DFT results

| crystal | case | functional | remark | intrinsic-atomic-orbital (IAO) charge of Si (ground state) [e] |
|---|---|---|---|---|
| SiO$_{2}$ on (001) silicon (model 3) | Si atom (bonded to 1 F at 1.58 Å and 3 O at 1.60 to 1.62 Å; bonded to the added F; 3.6 Å into the amorphous SiO2 from the interface) at a Si dangling bond (backed by three O) with added F (charge 0; 3.9 Å into the amorphous SiO2 from the interface) in a stack | HSE | one small model of the interface | 1.92 |
| SiO$_{2}$/4H-SiC (polar faces) | Si atom (bonded to 4 C at 1.84 to 1.99 Å; 0.8 Å into the 4H-SiC from the interface at the Si face (0001) of 4H-SiC) in a stack | HSE | one small model of the interface | 1.00 |
| La-doped HfO2/SiO2 on Si(001) | Si atom (bonded to 4 O at 1.59 to 1.65 Å; 2.2 Å into the amorphous SiO2 from the Si/SiO2 interface at the channel's lower face) in a stack | HSE | one small model of the interface | 1.80 |
| monoclinic HfO2(001) on amorphous SiO2 | Si atom (bonded to 3 O at 1.58 to 1.65 Å and 1 Si at 2.30 Å; 1.6 Å from the defect's centre; 2.1 Å into the amorphous SiO2 from the interface) at an O vacancy (charge 0; 3.5 Å into the amorphous SiO2 from the interface) in a stack | HSE | one small model of the interface | 1.42 |
| Si$_{0.75}$Ge$_{0.25}$(001)/SiO$_{2}$ heterostructure with the Si$_{0.75}$Ge$_{0.25}$ epitaxially strained to Si | Si atom (bonded to 3 Si at 2.34 to 2.39 Å and 1 As at 2.42 Å; bonded to the added As; 2.0 Å into the Si0.75Ge0.25 from the interface) at a Si dangling bond (backed by three Si) with As in place of the Si (charge 0; 0.6 Å into the Si0.75Ge0.25 from the interface) in a stack | HSE | one small model of the interface; the alloy is an ordered stand-in | -0.01 |